Calculated properties

* MoPtAl₂ [P4/mmm]: HISS bulk modulus 206 GPa